DFT results

DFT-r2SCAN predicts that GdYbAl₆ in I4mm, No. 107 has an energy of formation of -0.3 eV per atom.
DFT-PBE gives Nb₂Ir₂BeGa₂ in P4̄m2, No. 115 a net moment of 0.0 μB per atom.
DFT-HSE06 gives VBr5 in Pmmn a computed least direct gap of 1.62 eV.
a test of r2SCAN's magnetic order (no splitting calculated) predicts that KCr₂H₇ in Amm2, No. 38 has a mean altermagnetic splitting in HSE06 of 0.000 eV.